Calculated properties

compound & system & functional & shortest bond from adsorbate N to surface Cu [Å] & largest change in C-N bond length on adsorption [Å] \\
\hline
tetramethylethylenediamine adsorbed on bare Cu(111) & associative (non-dissociative) adsorption at 0.67 nm⁻² & r2SCAN+rVV10 & 2.27 & 0.026 \\